According to r²SCAN+rVV10, adsorbed N2O on fluorinated bixbyite-phase In2O3(111) with an F density of 10.1 nm⁻² (intact molecule, surface coverage 0.56 nm^-2) (remark: not checked against measurements; one of several forms of this termination) has an adsorption energy E_ads (negative = exothermic) of -0.55 eV.
At the ωB97M-V//r²SCAN+rVV10 level, NH3 on β-Si3N4(0001) with 6.0 Cl and 6.0 NH per nm² (intact molecule, surface coverage 0.67 nm^-2) (remark: not checked against measurements) shows an adsorption energy E_ads (negative = exothermic) of -0.19 eV.
According to rev-vdW-DF2, iPrOH adsorbed on bare Mo(110) (coverage 0.89 per nm², intact) (remark: the same calculation in r2SCAN+rVV10 missed its lab check) has an adsorption energy E_ads (negative = exothermic) of -1.03 eV.
According to r²SCAN+rVV10, Mo(CO)6 adsorbed on α-cristobalite SiO2(101) with 4.9 single silanols per nm² (coverage 0.61 per nm², intact) (remark: this method missed its lab check) has an adsorption energy E_ads (negative = exothermic) of -0.56 eV.